First-principles data

At the r2SCAN+rVV10 level, C10H9ClO3 (No. 2) shows a mean Bader charge on carbon atoms of 0.22 e, a mean Bader charge on hydrogen atoms of 0.21 e, a mean Bader charge on oxygen atoms of -1.24 e and a mean Bader charge on chlorine atoms of -0.31 e. At the r2SCAN level, Th2Te3O11 (No. 14) shows a 6d-projected electron count per Th site in the occupied bands of 1.3, a Th 6d-band center vs. VBM (occupied states) of -3.44 eV, a 5f-projected electron count per Th site in the occupied bands of 0.6, a Th 5f-band center vs. VBM (occupied states) of -2.26 eV, a 5s-projected electron count per Te site in the occupied bands of 1.2 and a Te 5s-band center vs. VBM (occupied states) of -8.50 eV. According to r2SCAN+rVV10, C19H16N2O4 (No. 1) has a 2p-projected electron count per N site in the occupied bands of 3.6 and a N 2p-band center vs. VBM (occupied states) of -4.49 eV. According to r2SCAN, Sr3Ga3Al8 (Immm) has a mean Bader charge on strontium atoms of 1.27 e, a mean Bader charge on gallium atoms of -0.82 e and a mean Bader charge on aluminum atoms of -0.17 e.